MgCd7O8 (space group P3m1), interstitial Cd, in the growth that favours it most; r²SCAN with HSE06 band edges (remark: further charges may be stable); defect formation enthalpy with the Fermi energy at midgap -0.91 eV
HgIn4P4S (space group R3m), holes; HSE06+SOC; maximum power factor per unit relaxation time (PF/τ) for Seebeck magnitudes ≥ 100 μV/K at 600 K 23 ×10¹⁰ W/(m K² s)
Al4SbAs3 (space group P-43m), Sb on Al's site; DD-RSH-CAM; E(+1/0) - E_VBM 1.13 eV; E_CBM - E(+1/0) 0.35 eV
Zr4AuSnC2 (space group P-6m2); DFT (r2SCAN); Vzz at the Au nucleus -30.8 ×10²¹ V/m²; quadrupole asymmetry parameter for gold 0.00; Au NQCC (absolute value) 407 MHz; highest zero-field quadrupole resonance frequency of the Au nuclei 203 MHz
ilmenite-type LiNbO3 (space group R-3), Li on Nb's site, in the growth that favours it most; r²SCAN with HSE06 band edges (remark: further charges may be stable); formation energy in the -2 charge state with the Fermi level at the valence band maximum 10.87 eV; formation energy in the -3 charge state with the Fermi level at the valence band maximum 12.97 eV; formation energy in the -4 charge state with the Fermi level at the valence band maximum 15.08 eV
Cs2HgTiS4 (space group Fddd); r²SCAN+rVV10; Hg NQCC (absolute value) 155 MHz; highest zero-field quadrupole resonance frequency of the Hg nuclei 77.3 MHz
CaVF6 (space group P-1); r²SCAN+U; per-axis rms displacement of Ca atoms from equilibrium at 0 K 0.054 Å; per-axis rms displacement of V atoms from equilibrium at 0 K 0.045 Å; per-axis rms displacement of F atoms from equilibrium at 0 K 0.075 Å
Sb2TeSe2(0001) [R3m] covered by Cu2S(102) [P43212]; r²SCAN+rVV10; interface dipole (ID) 0.57 eV
amorphous Si69La31 oxynitride with 25% N; r²SCAN+U with HSE06's shift (remark: a learned potential made the glass); calculated Tauc optical gap 4.951 eV; n (λ = 633 nm) 1.833
orpiment (diarsenic trisulfide) (space group P21/c), free holes; r²SCAN+SOC; maximum PF/τ at 900 K 28 ×10¹⁰ W/(m K² s)
CsLiOsCl6 (space group P312), 189Os Mössbauer spectroscopy; r²SCAN+rVV10; Os quadrupole interaction eQV_zz -28.72 mm/s; Vzz at the Os nucleus -40.3 ×10²¹ V/m²; quadrupole asymmetry parameter for osmium 0.00
Pd12PtAu3 (space group P4/mmm); DFT (r2SCAN); Vzz at the Pt nucleus 1.40 ×10²¹ V/m²; quadrupole asymmetry parameter for platinum 0.00
La3BO3N2 (space group Pnma), S substituting for N (SN), site 4c at 0.23 0.25 0.53, in the growth that favours it most; r²SCAN with HSE06 band edges (remark: further charges may be stable); defect formation enthalpy with the Fermi energy at midgap 1.62 eV
ZrNbCo2 (space group P21/m); r²SCAN+SOC; orbital moment of Zr with magnetisation in the [0.06 0 1] direction -0.001 Bohr magnetons; orbital moment of Nb with magnetisation in the [0.06 0 1] direction 0.000 Bohr magnetons; orbital moment of Zr with magnetisation in the [1 0 0.23] direction -0.010 Bohr magnetons; orbital moment of Nb with magnetisation in the [1 0 0.23] direction -0.011 Bohr magnetons
RhPd2Pt (space group P4/mmm); DFT (r2SCAN); universal anisotropy 0.44
Ba8Ni2Cu (space group C2/m); DFT (r2SCAN); Cu NQCC (absolute value) 12.6 MHz; highest zero-field quadrupole resonance frequency of the Cu nuclei 6.82 MHz
Mg2AuAl (space group P63/mmc); DFT (r2SCAN); Au NQCC (absolute value) 112 MHz; highest zero-field quadrupole resonance frequency of the Au nuclei 56.2 MHz
MgSc2S4(100) [Fd-3m] on a Ba2HfS4(001) [I4/mmm] substrate; r²SCAN+rVV10 with HSE06 band edges (remark: this method missed its lab check); band offset VBM(MgSc2S4) − VBM(Ba2HfS4) -0.18 eV; band offset CBM(MgSc2S4) − CBM(Ba2HfS4) 0.80 eV
NaPu5Br12 (space group C2/m); r²SCAN+rVV10; Vzz at the Na nucleus 0.19 ×10²¹ V/m²; quadrupole asymmetry parameter for sodium 0.05; Na NQCC (absolute value) 0.479 MHz; highest zero-field quadrupole resonance frequency of the Na nuclei 0.240 MHz
SrEuH2Br2 (space group P4mm); r²SCAN+U; θCW -7.7 K
Pnma Ni2Ge(100) on I-42d SiO2(110); r²SCAN+rVV10 with HSE06 band edges (remark: this method failed a lab check: a barrier's change between two metals on one substrate); n-type SBH 2.15 eV; p-type SBH 5.68 eV
palladium selenite (PdSeO3) (space group C2/m), Fe substituting for Pd (FePd), in equilibrium with the phases into which the crystal would decompose; r²SCAN+rVV10 with HSE06 band edges; formation energy in the +1 charge state with the Fermi level at the valence band maximum 0.52 eV
Mg2NF(001) [I41/amd] on a Pb2ZrTiO6(110) [I4mm] [perovskite (100)] substrate; r²SCAN+rVV10 with HSE06 band edges (remark: this method missed its lab check); band offset CBM(Mg2NF) − CBM(Pb2ZrTiO6) 0.76 eV
HfNiIrPt (space group Pmmm); DFT (r2SCAN); Vzz at the Ir nucleus 11.5 ×10²¹ V/m²; quadrupole asymmetry parameter for iridium 0.91; Ir NQCC (absolute value) 228 MHz; highest zero-field quadrupole resonance frequency of the Ir nuclei 128 MHz
Ba12CaAu6 (space group Im-3), 197Au Mössbauer spectroscopy; DFT (r2SCAN); quadrupole splitting ΔEQ of Au 2.12 mm/s; Vzz at the Au nucleus 19.8 ×10²¹ V/m²; quadrupole asymmetry parameter for gold 0.21
cubic ruthenium diselenide, free holes; HSE06+SOC; Seebeck coefficient (1e+18 cm⁻³ doping, 300 K) 793 μV/K; Seebeck coefficient (1e+19 cm⁻³ doping, 300 K) 595 μV/K; Seebeck coefficient (1e+20 cm⁻³ doping, 300 K) 399 μV/K; Seebeck coefficient (1e+21 cm⁻³ doping, 300 K) 218 μV/K
ScSnSe3 (space group Cmc21), electrons; r²SCAN+SOC (remark: The undoped crystal's own electrons and holes change the coefficient by 10 μV/K or more up to 10²⁰ per cm³ at 300 K, up to 10²¹ at 600 K and up to 10²¹ at 900 K, and the second set's often at heavier doping and lower temperature too. Those values, of which some even have their sign reversed, hang on the overlap, and on giving electrons and holes the same relaxation time. r2SCAN can close a real gap. HSE06 gives these bands no gap); Seebeck coefficient (1e+20 cm⁻³ doping, 900 K) 2 μV/K
Ta2Pt3Se8 (space group Pbam), F substituting for Se (FSe), site 4h at 0.07 0.37 0.5; hybrid DFT (HSE06); E(+1/0) - E_VBM 0.71 eV; E_CBM - E(+1/0) 0.46 eV; E(0/-1) - E_VBM 1.12 eV; E_CBM - E(0/-1) 0.05 eV
AuS (space group C2/c); DFT (r2SCAN); Vzz at the Au nucleus -31.6 ×10²¹ V/m²; quadrupole asymmetry parameter for gold 0.82; Au NQCC (absolute value) 418 MHz; highest zero-field quadrupole resonance frequency of the Au nuclei 231 MHz
Ba5Bi3 (space group P63/mcm); hybrid DFT (HSE06); calculated energy band gap 0.54 eV
Ba3Ru2O9 (space group R-3c); hybrid DFT (HSE06); calculated Eg^dir 1.11 eV
Y4ZnGe3 (space group Pmm2); DFT (r2SCAN); worst-axis ρ0λ 238 ×10⁻¹⁶ Ω m²